Calculated properties

Task: estimate the PBEsol result for bromine on the chlorine site in a sheet of Cl<sub>2</sub>GeY<sub>2</sub> (sublattice concentration 1/14).
Answer: workfunction 4.22 eV

Q: What does PET-MAD-S 1.6 (machine-learned potential) give for CaSnZn in F-43m?
A: The compression modulus is 46 GPa.

Q: What does PBEsol give for KO<sub>3</sub>Ru in R-3m?
A: The density of electronic states g(E) within roughly 0.2 eV on either side of the Fermi level is 0.493 states/eV per atom, the G<sub>VRH</sub> is 25.89 GPa, the Hill-averaged Young's modulus is 69.29 GPa, the elastic stiffness constant C<sub>11</sub> is 184.4 GPa, the elastic stiffness constant C<sub>12</sub> is 139.6 GPa and the elastic stiffness constant C<sub>13</sub> is 20.94 GPa.

Q: What does r²SCAN give for the (001) surface of Cu2HfSSe2 in C2/m (13.3 Å film)?
A: The E<sub>vac</sub> − E<sub>CBM</sub> is 3.84 eV.

Q: What does PET-OMAD-S (machine-learned potential) give for the (11-20) surface of Mg2CdZnSe4 in P3m1 (4.2 Å film)?
A: The surface energy is 0.34 J/m².

Task: estimate the PBEsol result for the (10-10) surface of Fe<sub>3</sub>RuY<sub>2</sub> in P6<sub>3</sub>/mmc (film 8.7 angstroms in thickness).
Answer: total magnetic moment per atom 0.94 μB per atom

Q: What does PBEsol give for Al<sub>4</sub>Co<sub>2</sub>PtRu in Cmmm?
A: The density of electronic states g(E) within roughly 0.4 eV on either side of the Fermi level is 0.355 states/eV per atom.

Task: estimate the r²SCAN result for Al<sub>5</sub>Co<sub>4</sub>Mn in P4/mmm (remark: doubtful; without LO-TO splitting).
Answer: highest Γ-point phonon frequency 394 cm⁻¹

Q: What does PBEsol give for the (010) surface of In<sub>2</sub>La<sub>3</sub> in Immm (film 7.4 angstroms in thickness)?
A: The density of electronic states g(E) within roughly 0.2 eV on either side of the Fermi level is 1.258 states/eV per atom.

Task: estimate the PBEsol result for the (101) surface of AgCu<sub>3</sub>Pd<sub>2</sub> in P4/mmm (film 5.7 angstroms in thickness).
Answer: workfunction 4.69 eV

Task: estimate the r²SCAN result for the (11-20) surface of CaCu3 in R-3m (6.2 Å film) (remark: doubtful).
Answer: density of electronic states g(E) within roughly 0.2 eV on either side of the Fermi level 0.370 states/eV per atom

Task: estimate the r²SCAN result for the (10-10) surface of In<sub>3</sub>NiRh<sub>2</sub> in P-3m1 (film 11.6 angstroms in thickness).
Answer: average nearest-neighbor distance 2.650 Å, film thickness t from the outermost nuclear positions 10.48 Å and shortest interatomic distance 2.482 Å

Q: What does r²SCAN give for Ta substituting for W in K3HWOS4 in Pmn21 (1 in 4)?
A: The a-axis length is 9.629 Å, the unit-cell edge length b is 6.424 Å, the lattice constant c is 8.138 Å, the d<sub>avg</sub> (doped site to nearest atom) is 1.782 Å and the relative variation of the volume per atom is 0.326 %.

Q: What does PBEsol give for Ge substituting for Al in MgInAlSe4 in I-4 (1 in 8)?
A: The energy of substitution is 2.36 eV.

Q: What does HSE06 give for the (100) surface of SrSn2Te3 in Immm (9.1 Å film)?
A: The E<sub>vac</sub> − E<sub>CBM</sub> is 3.03 eV.

Task: estimate the HSE06 result for phosphorus on the bismuth site in Bi<sub>2</sub>GeTe<sub>4</sub> in R-3m (sublattice concentration 1/8) (remark: doubtful: it includes the strain energy of another functional's geometry).
Answer: energy of substitution 1.25 eV

Q: What does HSE06 give for the (100) surface of Mg2ZnO3 in Cmc21 (14.7 Å film)?
A: The computed min. direct gap is 4.136 eV.

Q: What does r²SCAN give for a neutral native germanium interstitial in Ge<sub>7</sub>V<sub>10</sub> in P-31m (34 atoms per supercell)?
A: The greatest distance moved by any host atom is 0.150 Å.

Q: What does rMS-RPBEl give for As<sub>5</sub>GeSc<sub>8</sub> in I-4?
A: The density of electronic states g(E) within roughly 0.4 eV on either side of the Fermi level is 0.846 states/eV per atom.

Task: estimate the GAM result for silicon on the aluminum site (next to 4 Al and 8 Ta) in Al<sub>3</sub>Ta<sub>5</sub> in Cmmm (sublattice concentration 1/12).
Answer: energy of substitution -0.95 eV

Q: What does r2SCAN+SOC give for the (110) surface of Pd<sub>4</sub>Te in P-42<sub>1</sub>c (film 3.8 angstroms in thickness)?
A: The density of electronic states g(E) within roughly 0.2 eV on either side of the Fermi level is 0.958 states/eV per atom.

Task: estimate the HSEsol result for C<sub>9</sub>Ru<sub>2</sub>Ta<sub>16</sub> in C2/m (intermediate pair configuration).
Answer: density of electronic states g(E) within roughly 0.4 eV on either side of the Fermi level 0.309 states/eV per atom

Q: What does r²SCAN give for CoCu<sub>3</sub>NiRuW<sub>2</sub> in C2/m?
A: The total magnetic moment per atom is 0.35 μB per atom.

Q: What does HSE06 give for scandium on the lanthanum site in LaN<sub>6</sub>Y<sub>5</sub> in C2/m (sublattice concentration 1/4)?
A: The computed width of the largest electronic gap close to E<sub>F</sub> is 1.056 eV and the computed energy separation between the highest filled and lowest empty states is 1.056 eV.